Calculated properties

With HSE06-D3(BJ) on r2SCAN+rVV10 geometries, we obtain for a bilayer of boron phosphide on MoSSe (S-Mo-Se from the bottom) in AbA Cb stacking (sites labeled bottom to top, uppercase for anions and lowercase for cations, strained to the same lattice parameter) (remark: not checked against measurements; sensitive to the layer spacing, which this method didn't relax) an energy relative to AbA Ba stacking of -31.82 meV per unit cell.